Simulation summary

Rb2WBr6 (Fm-3m) by PBEsol → near-Fermi-level density of states (DOS, window half-width ≈ 0.2 eV) 1.088 states/eV per atom, shear modulus (VRH average) 7.78 GPa, Young's modulus (Voigt–Reuss–Hill average) 19.89 GPa, elastic stiffness constant C11 21.90 GPa, elastic stiffness constant C12 11.58 GPa, elastic stiffness constant C44 10.24 GPa
A15 Ta3Au by PBEsol → near-Fermi-level density of states (DOS, window half-width ≈ 0.2 eV) 1.458 states/eV per atom
W6MoN7 (P-6m2), +2% (11-20) biaxial strain by PBE → near-Fermi-level density of states (DOS, window half-width ≈ 0.4 eV) 0.534 states/eV per atom
Sn2GeSi3N8 (Pm) by PBE → atomic volume 13 Å³/atom
Sn3GeS8, two-dimensional crystal, uniaxially strained by +3% along a shortest lattice vector by HSE06 → calculated Eg (direct) 2.017 eV
BaTi2O5 (C2/m), +3% biaxial strain in the (001) plane by SevenNet-0 (machine-learned potential) → strain energy 15.09 meV/atom, average of the two in-plane principal stresses (tension taken as positive) 6.029 GPa
TiRuIrAl (P4mm), +3.6% biaxial strain in the (110) plane by MACE-MPA-0 (machine-learned potential) → atomic volume 15 Å³/atom
HfTiO4 (Pc) by PBEsol → lowest Γ-point phonon frequency excluding acoustic modes (imaginary reported as negative) 126.6 1/cm